PBEsol gives the (010) surface of ordered W0.5Mo0.5 [No. 74] (4.4 Å film) a γ_surf of 3.22 J/m².

PBEsol gives the (100) surface of Pd2GaSb [Pmn21] (7.4 Å film) a γ_surf of 1.15 J/m².

PBEsol gives the (11-20) surface of CsAsF6 [No. 148] (11.1 Å film) a γ_surf of 0.11 J/m².

r²SCAN gives the (100) surface of BaCu2PAs [No. 107] (8.2 Å film) (remark: doubtful: it includes the strain energy of another functional's geometry) a γ_surf of 0.64 J/m².

Measurements on TiO2 (rutile, P42/mnm) find a mean surface energy of 2.2 J/m² (anhydrous surface). PBEsol+U predicts that the (110) surface of rutile TiO2 [No. 136] (13.0 Å film) (remark: doubtful: it includes the strain energy of another functional's geometry) has a γ_surf of 0.86 J/m².

PBE predicts that the (110) surface of thortveitite-type Mg2As2O7 [C2/m] (15.5 Å film) has a γ_surf of 0.44 J/m².

PBE+D3 gives the (100) surface of ordered Sn0.5Si0.5O2 [No. 113] (11.3 Å film) (remark: doubtful: it includes the strain energy of another functional's geometry) a γ_surf of 1.07 J/m².

PBE predicts that the (111) surface of CaF2-type NiSi2 (15.7 Å film) has a γ_surf of 1.01 J/m².

rigid-ion Morse (force field) predicts that the (100) surface of ordered Ti0.5Zr0.5O2 [No. 113] (7.2 Å film) has a γ_surf of 2.12 J/m².

PBEsol gives the (11-20) surface of AlTaCSi [No. 160] (4.5 Å film) a γ_surf of 2.20 J/m².

EAM (force field) gives the (010) surface of TiMo [No. 65] (7.0 Å film) a γ_surf of 1.76 J/m².

PET-OMAD-S (machine-learned potential) gives the (100) surface of MgAg3 [I4/mmm] (8.1 Å film) a γ_surf of 1.13 J/m².

PW91 gives the (10-10) surface of Al6SbP2As3 [P31m] (12.0 Å film) (remark: doubtful: it includes the strain energy of another functional's geometry) a γ_surf of 0.70 J/m².

PET-OMAD-S (machine-learned potential) gives the (010) surface of YScInN3 [Imm2] (9.5 Å film) a γ_surf of 0.97 J/m².

rVV10 gives the (111) surface of cubic CdF2 (6.2 Å film) (remark: doubtful: it includes the strain energy of another functional's geometry) a γ_surf of 0.50 J/m².

As measured, MgO (Fm-3m) has a mean surface energy of 1 J/m² (298 K, in vacuum or inert gas). r2SCAN+D4 predicts that the (110) surface of MgO [No. 216] (4.9 Å film) (remark: doubtful: it includes the strain energy of another functional's geometry) has a γ_surf of 1.58 J/m².